According to AM05, Fe2RuAl3 in P4/mmm has a net moment of 0.27 μB/atom.